First-principles data

| Crystal | Space group | Method | Real dielectric function ε1(633 nm) | Imaginary permittivity ε″ at 633 nm |
|---|---|---|---|---|
| Y3Cu4Al7 | C2/m | DFT (r2SCAN) | -4.9 | 20 |